Computed values

[optB88-vdW] PtNbS4 (P-3m1), Br substituting for S (next to 3 Nb), 1 in every 16 substituted: electronic density of states near the Fermi level (within about 0.4 eV) = 0.333 states/eV per atom
[MS-PBEl] PtSbTe (P213), Bi substituting for Pt, 1 in 8: electronic density of states near the Fermi level (within about 0.4 eV) = 0.444 states/eV per atom
[HSE] PdTa (P4/nmm), Lu substituting for Pd, 1 in every 16 substituted: electronic density of states near the Fermi level (within about 0.4 eV) = 0.510 states/eV per atom
[LDA] Ga4ZnBa2Si3 (P-4m2), neutral Si monovacancy (4-fold site), 30-atom supercell: electronic density of states near the Fermi level (within about 0.4 eV) = 0.301 states/eV per atom
[HSE12] Nb4N5 (I4/m), Na substituting for Nb, 1 in every 16 substituted: electronic density of states near the Fermi level (within about 0.4 eV) = 0.091 states/eV per atom
[HSEsol] NiCoHf2 (P4/mmm): electronic density of states near the Fermi level (within about 0.4 eV) = 0.637 states/eV per atom
[HSE12] Cu8Au3 (C2/m), neutral Cu monovacancy (site 3 of 4), 33-atom supercell: electronic density of states near the Fermi level (within about 0.4 eV) = 0.227 states/eV per atom
[vdW-DF3-opt1] AlB2-type YB2: electronic density of states near the Fermi level (within about 0.4 eV) = 0.336 states/eV per atom
[optB88-vdW] α-Ta2C (P-3m1): electronic density of states near the Fermi level (within about 0.4 eV) = 0.266 states/eV per atom
[HSE] ScPt2Zn (P63/mmc), neutral Sc-on-Pt antisite, 32-atom cell: electronic density of states near the Fermi level (within about 0.4 eV) = 0.368 states/eV per atom
[WC] GaAlMo4W2 (Pmmm): electronic density of states near the Fermi level (within about 0.4 eV) = 0.425 states/eV per atom
[WC] ZrNb2Si2C5 (P3m1), B substituting for C (next to 4 Nb), 1 in 20: electronic density of states near the Fermi level (within about 0.4 eV) = 0.298 states/eV per atom
[LDA] D022 Al3Ta (I4/mmm), Au substituting for Ta, 1 in every 9 substituted: electronic density of states near the Fermi level (within about 0.4 eV) = 0.235 states/eV per atom
[TM] Zr2Si (I4/mcm): electronic density of states near the Fermi level (within about 0.4 eV) = 0.582 states/eV per atom
[r²SCAN] SnIn3Cu8 (Cm): electronic density of states near the Fermi level (within about 0.4 eV) = 0.206 states/eV per atom
[GGA-PBEsol] W2V2TaSi10 (I4/mmm): electronic density of states near the Fermi level (within about 0.4 eV) = 0.286 states/eV per atom, polycrystalline shear modulus in the Voigt-Reuss-Hill approximation = 172.6 GPa, polycrystalline Young's modulus (Hill) = 404.4 GPa, c11 = 340.2 GPa, c12 = 146.8 GPa, c13 = 99.42 GPa
[LDA] Al2Cu3Y (P6/mmm), neutral Cu monovacancy, 36-atom supercell: electronic density of states near the Fermi level (within about 0.4 eV) = 0.487 states/eV per atom
[r2SCAN+rVV10+SOC] ZrHf4S9Te (P3m1), neutral S monovacancy (site 8 of 9), 45-atom supercell: electronic density of states near the Fermi level (within about 0.4 eV) = 0.287 states/eV per atom
[GGA-PBEsol] Ru2CsAs2 (I4/mmm), neutral antisite Ru on the As sublattice, 25-atom supercell: electronic density of states near the Fermi level (within about 0.4 eV) = 0.683 states/eV per atom
[rSCAN] Ni2CoSi3 (P21/m): electronic density of states near the Fermi level (within about 0.4 eV) = 0.245 states/eV per atom
[HSE] Nb5Te4 (I4/m), N substituting for Te, 1 in every 12 substituted: electronic density of states near the Fermi level (within about 0.4 eV) = 0.428 states/eV per atom
[WC] Ta5B2Si (Fmmm), Ge substituting for Si, 1 in every 4 substituted: electronic density of states near the Fermi level (within about 0.4 eV) = 0.343 states/eV per atom
[HSE] Mg12AuIn3 (P4/mmm), neutral Au-on-Mg antisite (site 2 of 5), 32-atom cell (remark: doubtful): electronic density of states near the Fermi level (within about 0.4 eV) = 0.375 states/eV per atom
[HSE] Ca5Sr2Ba5 (C2/m), Sc substituting for Sr, 1 in every 6 substituted: electronic density of states near the Fermi level (within about 0.4 eV) = 1.222 states/eV per atom